[r2SCAN] Sc8GeP3Te4 (R-3m): Im ε_inter at ħω = 3 eV = 9.8, Im ε_inter at ħω = 5 eV = 8.6
[r2SCAN] SrTa2Nb2O6 (P4/mmm): formation energy from the elements = -2.66 eV per atom
[r2SCAN+rVV10] Rb4Ag3Cl10 (I4/mmm): Drude plasma frequency = 2.45 eV, √⟨v_F²⟩ = 4.92 ×10⁵ m/s, electrical resistivity times electron MFP = 45.5 ×10⁻¹⁶ Ω m², plasma frequency along the direction where it is lowest = 0.27 eV, largest principal plasma frequency = 3.00 eV, product of resistivity and electron mean free path along the most favourable axis = 30.6 ×10⁻¹⁶ Ω m²
[r2SCAN+rVV10] Ba2GeSbAs (P21/m): K_0 = 26 GPa
[r2SCAN] Sr2CaRhO6 (P2_1/c): hole effective mass at 10° from the a* axis = 5.5 m_0, b-axis hole effective mass = 5.7 m_0, effective mass of holes at 10° to the c-axis = 9.7 m_0
[r2SCAN+rVV10] C12H16N3O2 (C2/c): average Bader volume per C atom = 9.0 Å^3, average Bader volume per H atom = 6.3 Å^3, average Bader volume per O atom = 15.9 Å^3, average Bader volume per N atom = 11.7 Å^3
[r2SCAN+U+rVV10] In4CrCl6 (P4/mnc): principal EFG component V_zz at the In site = 4.05 ×10²¹ V/m², In-site field-gradient asymmetry parameter = 0.92, unsigned quadrupole coupling constant (QCC) of In = 75.5 MHz, highest NQR transition frequency for In = 11.7 MHz, principal EFG component V_zz at the Cr site = 8.77 ×10²¹ V/m², Cr-site field-gradient asymmetry parameter = 0.00
[r2SCAN+rVV10] Cu3(SeO3)2F2 (C2/m): theoretical minimum direct band gap = 1.45 eV
[r2SCAN] Sr4Ru4O11 (Pm), 99Ru Mössbauer spectrum: average isomer shift relative to Ru metal = -0.38 mm/s
[r2SCAN] Ca2LaCu2GaO7 (P1): second-order elastic constant C44 = 49.4 GPa, second-order elastic constant C55 = 47.1 GPa, second-order elastic constant C66 = 62.2 GPa, second-order elastic constant C14 = -1.6 GPa, second-order elastic constant C15 = 2.6 GPa, second-order elastic constant C16 = 1.1 GPa
[r2SCAN+U] ferroaxinite (Ca2FeAl2HSi4BO16): mean Bader effective charge Q_B of Ca = 1.65 e, mean Bader effective charge Q_B of Fe = 1.50 e, mean Bader effective charge Q_B of Al = 2.60 e, mean Bader effective charge Q_B of H = 0.62 e, mean Bader effective charge Q_B of Si = 3.33 e, mean Bader effective charge Q_B of B = 2.44 e
[r2SCAN+SOC] FeZn4 (I4/m): magnetocrystalline anisotropy constant = -0.39 MJ/m³, MAE = -0.17 meV per magnetic atom
[r2SCAN] ScHf2Al6 (P6/mmm): small-sphere absorption in water over the 400–700 nm range = 10 μm²/μm³, small-sphere absorption in water over the 700–1350 nm range = 5.3 μm²/μm³
[r2SCAN+U] Y2MoO5 (Pnma): average Bader volume per Y atom = 11.6 Å^3, average Bader volume per Mo atom = 10.4 Å^3, average Bader volume per O atom = 11.5 Å^3
[r2SCAN] MnGa2Se2S2 (C2): closest Ga–S contact distance = 2.30 Å, closest Ga–Se contact distance = 2.40 Å, closest Mn–S contact distance = 2.42 Å
[r2SCAN] Na2CaLuF8 (I-4m2): Drude plasma frequency = 1.18 eV, √⟨v_F²⟩ = 1.16 ×10⁵ m/s, electrical resistivity times electron MFP = 43.4 ×10⁻¹⁶ Ω m², plasma frequency along the direction where it is lowest = 1.01 eV, largest principal plasma frequency = 1.25 eV, product of resistivity and electron mean free path along the most favourable axis = 39.3 ×10⁻¹⁶ Ω m²
[r2SCAN+rVV10] Ba4P2O (I4/mmm): occupation n_5p per Ba atom = 5.9, centroid of the occupied Ba 5p PDOS (E_VBM = 0) = -13.07 eV, occupation n_3p per P atom = 4.8, centroid of the occupied P 3p PDOS (E_VBM = 0) = -0.82 eV, occupation n_2p per O atom = 5.3, centroid of the occupied O 2p PDOS (E_VBM = 0) = -2.76 eV
[r2SCAN] SrPt2Sn2 (P2_1/m): K_0 = 96 GPa
[r2SCAN] La2MgCoSn (P4/mmm): atomic volume = 26.7 Å3/atom
[r2SCAN] MnPt2Cu (P4/mmm): second-order elastic constant C11 = 314 GPa, second-order elastic constant C12 = 104 GPa, second-order elastic constant C13 = 172 GPa, second-order elastic constant C33 = 223 GPa, second-order elastic constant C44 = 98.1 GPa, second-order elastic constant C66 = 64.0 GPa
[r2SCAN] Ti4Ir3Zn (Fmmm): Im ε_inter at ħω = 3 eV = 18, Im ε_inter at ħω = 5 eV = 12
[r2SCAN+rVV10] Ba4GaN (C2/m): smallest gallium–gallium separation d_min = 2.47 Å, closest Ba–N contact distance = 2.66 Å
[r2SCAN+U] PbFeGe3O7(OH)2·H2O (P2_1/m): absolute local spin moment on Fe including SOC = 3.45 Bohr magnetons
[r2SCAN] KGaP2S7 (C2): occupation n_3p per K atom = 6.0, centroid of the occupied K 3p PDOS (E_VBM = 0) = -13.08 eV, occupation n_4s per Ga atom = 1.0, centroid of the occupied Ga 4s PDOS (E_VBM = 0) = -6.94 eV, occupation n_4p per Ga atom = 1.7, occupation n_3p per P atom = 2.8
[r2SCAN] Y6BiP3Se2 (C2/m): Y-4d N(E_F) per eV per Y atom = 0.52, Bi-6s N(E_F) per eV per Bi atom = 0.002, Bi-6p N(E_F) per eV per Bi atom = 0.15, P-3p N(E_F) per eV per P atom = 0.064, Se-4p N(E_F) per eV per Se atom = 0.073
[r2SCAN] Cr3RuRh4 (I4/mmm): atomic volume = 13.6 Å3/atom
[r2SCAN+U+rVV10] CaCo2Cl6 (C2/m): conduction-band effective mass along b = 6.7 m_0
[r2SCAN] LiBiZnF6 (P-31c): unsigned quadrupole coupling constant (QCC) of Bi = 57.9 MHz, highest NQR transition frequency for Bi = 9.65 MHz, principal EFG component V_zz at the Zn site = 0.60 ×10²¹ V/m², Zn-site field-gradient asymmetry parameter = 0.00, unsigned quadrupole coupling constant (QCC) of Zn = 1.78 MHz, highest NQR transition frequency for Zn = 0.534 MHz
[r2SCAN+rVV10] Cs2RbKBr4 (P2/m): average Bader volume per Cs atom = 40.4 Å^3, average Bader volume per Rb atom = 29.4 Å^3, average Bader volume per K atom = 23.2 Å^3, average Bader volume per Br atom = 48.6 Å^3
[r2SCAN+rVV10 shifted to the HSE06 gap] vacancy-ordered double perovskite Rb2ZrCl6 (Fm-3m): photon energy at which the direct absorption coefficient reaches 10 μm⁻¹ = 5.14 eV, absorption coefficient at 589 nm from direct transitions = 0.00 per μm, photovoltaic efficiency limit of a 0.5 μm film from direct optical transitions = 0.0 %
[r2SCAN] RhIrCuGe (F-43m): occupation n_4d per Rh atom = 8.5, barycentre of the filled part of the Rh 4d band referenced to the Fermi energy = -2.87 eV, occupation n_5d per Ir atom = 8.2, barycentre of the filled part of the Ir 5d band referenced to the Fermi energy = -3.18 eV, occupation n_3d per Cu atom = 9.7, barycentre of the filled part of the Cu 3d band referenced to the Fermi energy = -2.69 eV
[HSE06] AuRu2O3F6 (Cm): theoretical minimum direct band gap = 2.12 eV